Computed values

[r2SCAN+SOC] tetragonal Mg6GaSn in P4/mmm, neutral C in an interstitial position, relative to the pure elements, supercell of 32 atoms: formation enthalpy = 0.28 eV
[HSE06 hybrid DFT] rhombohedral LiLuS2 in R-3m: C44 = 22.34 GPa, Hill-averaged Poisson ratio = 0.240, longitudinal sound speed in the polycrystalline material = 4.306 km/s, transverse wave speed cT in a polycrystalline solid = 2.519 km/s, elastic Debye temperature θD = 309.3 K
[DFT (PBEsol)] MnCo2Ge in Fm-3m, As substituting for Mn, 12.5% As: DOS within ~0.4 eV of EF = 0.419 states/eV per atom, spin polarization near EF = 42.32 %, total magnetic moment per cell = 38 μB, largest on-site spin moment = 3.090 μB
[DFT (PBEsol)] tetragonal Ag2CuSbTe4 in I-42m, (100)-oriented surface, slab thickness = 12.4 Å: γ_surf = 0.41 J m-2
[DFT (PBEsol)] cubic Cs2NaTiCl6 in Fm-3m, (110)-oriented surface, slab thickness = 10.9 Å: total magnetic moment per atom = 0.10 μB per atom
[DFT (PBEsol)] tetragonal Sc4ZrCu in P4/mmm, neutral N in an interstitial position, relative to the pure elements, supercell of 24 atoms: formation enthalpy = -3.98 eV
[r2SCAN meta-GGA] orthorhombic WAlO4 in Cmmm: theoretical VBM–CBM gap = 0.00 eV
[r2SCAN meta-GGA] orthorhombic YLuCl3F3 in Fmm2: average bond length from Cl to its 2 closest atoms = 2.616 Å
[PET-OMat-S (machine-learned potential)] trigonal Ta5MoN6 in P31m, As dopant on a N site (next to 5 Ta), 1 of 18 replaced: energy of substitution = 5.91 eV
[DFT (PBEsol)] orthorhombic Cr3Pt3Au2 in Cmmm (remark: not the ground state): DOS within ~0.4 eV of EF = 1.065 states/eV per atom, spin polarization near EF = 43.17 %, GH = 70.44 GPa, Hill Young's modulus EH = 185.8 GPa, Γ-point frequency of the computational cell's topmost phonon branch = 240.6 cm⁻¹, largest on-site spin moment = 3.131 μB
[HSE06+D3] monoclinic Bi2STeI2 in Pm: length of lattice vector a = 6.978 Å, b = 4.259 Å, c-axis lattice parameter = 7.576 Å, density = 6.132 g/cm^3, average distance from each atom to its closest neighbor = 2.921 Å, interaxial angle β in the conventional cell = 90.89 degrees
[HSE06+D3] CBiO3 in R-3m, sheet, 2 layers: theoretical minimum direct band gap = 3.096 eV